formula  symmetry  method  remark  highest-frequency Γ mode without LO–TO splitting [cm^-1]
Zr2Y2S7  C2/m, no. 12  MACE-MPA-0 (machine-learned potential)  without LO-TO splitting  398
Cu2NiFe  P4mm, no. 99  EAM (force field)  without LO-TO splitting  291